a-SiO2 with 4.1 surface OH sites per nm², etch step (*O)2SiF2 + Cl2(g) → (*O)SiClF2 + *OCl (Cl2 breaking the Si-O back bond; once the site has reacted with 1 HF), attack on the 1.61 Å bond of the Si with pre-reaction bonds to F (1.57, 1.58 Å) and O (1.61, 1.61 Å), in a cell of 1.45 nm² | HSE06-D3(BJ)//r2SCAN+rVV10 (remark: r2SCAN+rVV10 missed its lab check on barriers; a lower path may exist; one patch of a glass that a learned potential made; one site of one small amorphous model; the surface is metastable, as it has a lower form) | activation energy from the adsorbed state 3.14 eV | transition-state energy relative to the separated reactants 2.78 eV | backward activation energy Ea,b 1.83 eV | ΔE‡_overall (maximum of Ej − Ei with state j after state i) 3.14 eV
Si(100)-(2×1), with one H on each dimer atom, reaction Si-H* + Si3H8 → Si-SiH2(SiH3)* + SiH4, 1.18 nm² cell | rev-vdW-DF2//r2SCAN+rVV10 (remark: r2SCAN+rVV10 missed its lab check on barriers) | activation barrier from the adsorbed state 2.16 eV | transition-state energy relative to the separated reactants 1.71 eV